Simulation summary

RPBE on r2SCAN geometries run on Hf [P6_3/mmc, hexagonal], CTB on (10-11) (remark: not checked against measurements) finished: fault energy per unit area = 169 mJ/m²
HISS run on beta-Si3N4, Si_N, nitrogen site having 3 silicon neighbours, mean distance 1.73 Å, excess of spin-up over spin-down worth 1 μB at charge +2 and 0 μB at charge +1 (remark: such barriers missed their lab check, and real ones can be far lower) finished: classical barrier for hole capture at charge state +1 (configuration-coordinate diagram) = 0.02 eV, non-radiative hole-capture barrier by Marcus theory, starting from charge state +1 = 0.03 eV
HSE06 run on α-quartz SiO2 [P3_221, trigonal], F_O, net spin moment: 0 μB for charge +1, 1 μB for charge 0 (remark: one charge is never the lowest (negative U); one vibration describes it poorly; such values missed their lab check) finished: Huang–Rhys factor for lattice relaxation after the charge-state change 0 → +1, evaluated in charge state +1 = 53, ħΩ (charge +1, +1/0 configuration coordinate) = 57 meV, ħΩ (charge 0, +1/0 configuration coordinate) = 43 meV, full width at half maximum of the emission band at 0 K for hole capture at charge 0 = 0.66 eV
PBEsol run on anatase TiO2 with 1 Ge for Ti in 16 formula units, stress-free (remark: the same calculation in r2SCAN+rVV10 missed its lab check; these methods wrongly put other TiO2 phases below rutile) finished: total energy with respect to the rutile phase = -50.0 meV per formula unit
HSE06 + transition-state theory with a kT/h prefactor run on a regular O atom near the interface of amorphous HfO2 on amorphous In3GaZn2O8, 2.8 Å into the amorphous In3GaZn2O8 from interface 2, total charge +1, reaction: O-H → H on another O, sought towards the channel's middle (remark: one path at one site in one model; the products have a lower arrangement; not checked against measurements) finished: log10 of the backward rate constant in s⁻¹, including ZPE correction, at 125 °C = 8.8, log10 of the backward rate constant in s⁻¹, including ZPE correction, at 400 °C = 10.7
optB88-vdW//rev-vdW-DF2 run on the reaction cyclo[C(CF3)CHC(CF3)OSiO]* → SiOC(CF3)(CHC(CF3)(O))* on Rh(111) (remark: not checked against measurements) finished: reaction energy E_rxn, non-interacting separate adsorbates = 0.13 eV
r2SCAN+rVV10 run on sphalerite-type Al0.75Sc0.25N with Ge occupying 18.8% of the cation sublattice and compensating vacancies occupying 6.25% of it, zero stress, one Al24Sc12Ge9N48 special quasirandom structure (SQS) finished: cell volume normalised by the number of cation sites = 22.62 Å3
HSE06 on r2SCAN geometries run on amorphous indium zinc oxide with an atomic In:Zn ratio of 1:5, Zn atom (neighbours O at 1.89, 1.95 and 2.01 Å; H at 1.71 Å; nearest metal Zn at 2.75 Å; 1.71 Å from the defect) at an O vacancy holding two H (charge 0; as two H on metals; the missing O was bonded to 1 In and 3 Zn; nearest metals Zn at 2.0 Å, Zn at 2.1 Å, In at 2.4 Å, Zn at 2.6 Å and Zn at 2.6 Å) (remark: such values missed their lab check; a learned potential made the glass; the sign means little, as η is near 1) finished: electric quadrupole interaction constant C_Q(⁶⁷Zn) = -15.9 MHz, quadrupole asymmetry parameter η = 1
r2SCAN+rVV10 run on wurtzite-type Al0.75Sc0.25N with calcium substituted on 2.08% and silicon on 2.08% of the cation sites, zero stress, one Al34Sc12SiCaN48 special quasirandom structure (SQS) finished: cell volume normalised by the number of cation sites = 22.63 Å3, axial ratio = 1.556, mean wurtzite u value = 0.3903
r2SCAN on r2SCAN+rVV10 geometries run on gaseous tantalum pentafluoride (TaF5), F atom (bonded to Ta; F-Ta 1.84 Å; one of 3 alike), isolated, in vacuum finished: Bader charge on F in the ground state = -0.61 e, final-state partial charge on F from Bader analysis, including the charge of the core hole = 0.09 e
LC-ωPBE-D3(BJ)/SMD//B3LYP-D4 run on aqueous-phase acidic hydrolysis of the silicon–nitrogen bond by H3O⁺ in silicon nitride modeled as the Si(NH2)(OH)2-N(SiH3)2 cluster, explicit solvation by 3 further H2O, 1 mol dm⁻³ etchant, by an associative mechanism (remark: this method missed its lab check) finished: ΔG(isolated reactants → Si–N cleavage TS4) at 25 °C = 0.6 kJ/mol, ΔGPC relative to isolated reactants (T = 25 °C) = -22.4 kJ/mol
r2SCAN+rVV10 run on ZrO2 (polar orthorhombic Pca2₁) doped with Ba on 6.25% of the cation sublattice and charge-balanced by vacancies on 3.12% of O sites, film orientation (001), -2% biaxial strain, Zr30Ba2O62 simulation cell, one quasi-random structure finished: mean Born charge of barium = 2.87 e, mean Born charge of zirconium = 5.33 e, mean Born charge of oxygen = -2.67 e